Computed values

Formula  Space group  Case  Method  Remark  Ionization potential [eV]  measured
Si₃GeSn₂(11-20) surface  #156  hydrogen-terminated film, 4.2 Å thick  DFT (PBE)  -  5.02  -
antifluorite Na2Se  Fm-3m  (110) surface, 9.7 Å film  HSE06@PBE  -  5.25  -
BaHCl  -  slab cut parallel to the (100) plane, thickness ~9 Å, Sr replacing the outermost Ba atoms  RPBE  -  5.66  -
Pb₂SSe(100) surface  #129  6.4 Å thick layer  r2SCAN meta-GGA  -  4.69  -
HfSSe  #156  2D sheet, 1-layer slab  DFT (PBE)  -  5.80  -
RbAuI3  C2/m  (100) surface, 5.9 Å film  r2SCAN meta-GGA  -  5.24  -
InGaN2  P3m1  (11-20) surface, 5.1 Å film  DFT (PBE)  -  5.26  -
Li2HfN2  P-3m1  (10-11) surface, 10.0 Å film  PW91  -  3.13  -
Ga₃AlN₄(11-20) surface  #156  4.8 Å thick layer  DFT (PBEsol)  -  5.59  -
3R-MoSe₂  -  2D sheet, thickness of 3 layers  rVV10  doubtful  5.10  -
MgHg₂S₂Se(11-20) surface  #156  4.2 Å thick layer  DFT (PBEsol)  -  5.96  -
GaS  #166  2D sheet, thickness of 2 layers  PBE+D3  -  5.70  GaS (P63/mmc): ionisation energy = 6.5 eV